Computed values

r2SCAN predicts that La2CuZnAs2O2 in P-4m2 has an electrons per atom (filled shells, O 2p) of 4.7 and a band centre from the Fermi level (filled shells, O 2p) of -3.48 eV.

r²SCAN+U predicts that Sr₂La₂Cu₃FeO₁₀ in Pbam, orthorhombic has an electrons per atom (filled shells, Fe 3d) of 5.7, a band centre from the Fermi level (filled shells, Fe 3d) of -5.58 eV, an electrons per atom (filled shells, O 2p) of 5.1 and a band centre from the Fermi level (filled shells, O 2p) of -2.63 eV.

r2SCAN gives La₂Au₄Ga₃Sb in P-4m2, tetragonal an electrons per atom (filled shells, La 5d) of 2.1, a band centre from the Fermi level (filled shells, La 5d) of -2.51 eV, an electrons per atom (filled shells, La 4f) of 0.2, a band centre from the Fermi level (filled shells, La 4f) of -1.88 eV, an electrons per atom (filled shells, Au 5d) of 9.5 and a band centre from the Fermi level (filled shells, Au 5d) of -5.13 eV.

r2SCAN predicts that YSc2Rh in Pnma has an electrons per atom (filled shells, Y 4d) of 2.1, a band centre from the Fermi level (filled shells, Y 4d) of -1.62 eV, an electrons per atom (filled shells, Sc 3d) of 1.7, a band centre from the Fermi level (filled shells, Sc 3d) of -1.50 eV, an electrons per atom (filled shells, Rh 4d) of 8.4 and a band centre from the Fermi level (filled shells, Rh 4d) of -2.92 eV.

r2SCAN predicts that Rb₂ScInO₄ in P-3m1, trigonal has an electrons per atom (filled shells, Rb 4p) of 5.9, a band centre from the valence band top (filled shells, Rb 4p) of -10.07 eV, an electrons per atom (filled shells, Sc 3d) of 1.2, a band centre from the valence band top (filled shells, Sc 3d) of -1.73 eV, an electrons per atom (filled shells, In 5s) of 0.6 and a band centre from the valence band top (filled shells, In 5s) of -4.11 eV.

r²SCAN+rVV10 gives CdS in I4/m an electrons per atom (filled shells, Cd 4d) of 10, a band centre from the valence band top (filled shells, Cd 4d) of -7.61 eV, an electrons per atom (filled shells, S 3p) of 5.2 and a band centre from the valence band top (filled shells, S 3p) of -1.91 eV.

r²SCAN+rVV10 gives C₄H₁₆Ga₂MnN₄S₄ in C2/c, monoclinic an electrons per atom (filled shells, S 3p) of 4.7 and a band centre from the valence band top (filled shells, S 3p) of -2.71 eV.

r2SCAN predicts that Ba₄CuSb₃O₁₂ in Im-3m, cubic has an electrons per atom (filled shells, Sb 5p) of 1.1, a band centre from the Fermi level (filled shells, Sb 5p) of -6.48 eV, an electrons per atom (filled shells, O 2p) of 5.1 and a band centre from the Fermi level (filled shells, O 2p) of -3.92 eV.